Simulation summary

gas-phase dissociative ionization e⁻ + MoCl2(NCMe)2 → MoCl(NCMe)2 + Cl⁺ + 2 e⁻, NCMe: acetonitrile / ωB97M-V//ωB97X-D3(BJ) (remark: not checked against measurements) / thermodynamic energy threshold E_thr at 0 K 17.63 eV
gas-phase ion-pair formation e⁻ + InMe(OMe)2 → In(OMe)2⁻ + CH3⁺ + e⁻ / ωB97M-V//ωB97X-D3(BJ) (remark: not checked against measurements) / thermodynamic energy threshold E_thr at 0 K 9.81 eV
methylated a-SiO2 representing SiOCH, with surface densities of 2.8 nm⁻² for Si-CH3 and 1.4 nm⁻² for OH, reaction O-H* + Ru(tmm)(CO)3 → O-Ru(CO)3(tmm·H)* (Ru(tmm)(CO)3 = tricarbonyl(trimethylenemethane)ruthenium) at a full inhibitor layer of (dimethylamino)dimethyl(octyl)silane (bound by SiMe2(nOct)(NMe2) + H* → SiC10H23* + C2H7N; 0.7 per nm²), 1.45 nm² cell / rev-vdW-DF2//r2SCAN+rVV10 (remark: not checked against measurements; one patch of a glass that a learned potential made; the slab may have a lower form) / TS energy relative to separated reactants 2.18 eV / activation barrier relative to the adsorbed state 2.68 eV / increase in TS energy caused by the inhibitor, relative to the uninhibited surface, each at its best site 1.71 eV / reaction energy before product desorption, relative to the separated reactants 1.42 eV
a-In–Ga–Zn–O with cation ratio In:Ga:Zn = 2:1:1, In atom (bonded to 6 O; 2.82 Å from the defect) at interstitial H (charge +1; as a hydroxyl; nearest metals Zn at 2.5 Å, Ga at 2.5 Å, In at 2.6 Å, Ga at 2.7 Å and In at 2.8 Å) / LAK on r2SCAN geometries (remark: such values missed their lab check, which had only other elements; a learned potential made the glass; the sign means little, as η is near 1) / ¹¹⁵In quadrupole coupling C_Q (eQV_zz/h) -99 MHz
Mg-doped m-ZrO2 (P21/c), 3.12 cat% Mg, with 1.56% compensating O vacancies, clamped to the polar phase's (111) plane at +1% biaxial strain, in its own lowest orientation, one quasi-random Zr31MgO63 cell / DFT (r2SCAN) (remark: not checked against measurements; the monoclinic phase is strongly distorted) / one third of the trace of the static dielectric tensor at fixed strain 22.2 / clamped static out-of-plane κ for a long axis about 55° and a 2-fold axis about 55° to the film normal, the normal lying in the obtuse angle 22.7 / ⟨ε∞⟩ 4.96 / lowest principal low-frequency permittivity at constant strain, electronic plus ionic 20.9 / intermediate principal clamped static permittivity ε^S 22.2 / highest principal component of the static clamped-strain permittivity 23.6
TaBr5 (g) + 5 Al(CH3)3 (g) = Ta (s) + 5 Al(CH3)2Br (g) + 5 CH3 (g) / ωB97M-V with measured sublimation enthalpies (remark: this method missed its lab check) / enthalpy change of the reaction at 298 K 5.74 eV
zinc-blende GaP (F-43m), vacancy of Ga next to interstitial H, in its lowest form at each charge / DFT (r2SCAN) (remark: not checked against measurements) / trap level Et − Ev (0/-) 0.32 eV / pressure coefficient of ε(0/-1) − EV -14 meV/GPa / pressure coefficient of the energy separation from the (0/-1) level up to the CBM -5 meV/GPa
bare TiN(100) surface, reaction Hacac → acac* + H* (by O-H scission, with the H going to the surface's N; Hacac = acetylacetone (enol)), 1.16 nm² cell, gas at 10 Pa / transition-state theory on rev-vdW-DF2//r2SCAN+rVV10 (remark: this method missed its lab check on sticking probabilities; a structure isn't fully relaxed) / Arrhenius activation energy of the reaction from the adsorbed state at 250 °C 0.69 eV / log10[k(250 °C)/s⁻¹] for the adsorbed precursor state reacting 7.8 / log10(k_rev/s⁻¹) at 250 °C 10.8 / log10(r_fwd / s⁻¹) per site at 250 °C, reverse reaction neglected 4.4
a-HfO2/a-InGaZn4O7 stack, O atom (bonded to 2 Ga at 1.87 to 1.94 Å and 2 Zn at 2.09 to 2.21 Å; 5.1 Å into the amorphous InGaZn4O7 from the interface) in a stack / r2SCAN ΔSCF on HSE06 geometries (remark: atoms' shifts narrowly missed their lab check; one small model of the interface) / ΔEB(O 1s) referenced to the average line position inside the a-InGaZn4O7 layer 1.12 eV
H_i defect in amorphous In-Ga-Zn oxide, cation ratio In:Ga:Zn = 4:2:3, mean over sites / HSE06 (relaxed in HSE06) (remark: a learned potential made the glass; not checked against measurements; in r2SCAN it would probably ionise first at some sites) / minimum single-hop migration barrier of H among metal sites, q = -1 0.78 eV
a-In–Ga–Zn–O with cation ratio In:Ga:Zn = 5:1:3, Zn atom (bonded to 5 O; to 4 O without the defect; 2.12 Å from the defect) at an O vacancy (charge +2; the missing O was bonded to 3 In and 1 Zn; nearest metals Zn at 2.1 Å, In at 2.5 Å, In at 2.8 Å, In at 2.9 Å and Zn at 3.2 Å) / HSE06 on r2SCAN geometries (remark: such values missed their lab check; a learned potential made the glass; includes a lasting rearrangement of the glass; the sign means little, as η is near 1) / ⁶⁷Zn quadrupole coupling constant (C_Q) -15.2 MHz
a free-standing (001) film of 4 cation layers cut from polar orthorhombic (Pca21) ZrO2, polar axis c, with 2 H2O taken up on each face per 27 Å² cell, faces named by its polarization as cut / r2SCAN+rVV10 (remark: not checked against measurements; the film left that phase as it relaxed, and what it became depends on the search) / deviation of the cation interplanar spacing d_1,2 from its bulk value (planes indexed from the surface with positive polarization charge) 8.3 % / deviation of the cation interplanar spacing d_2,3 from its bulk value (planes indexed from the surface with positive polarization charge) -6.1 % / deviation of the cation interplanar spacing d_3,4 from its bulk value (planes indexed from the surface with positive polarization charge) 8.2 %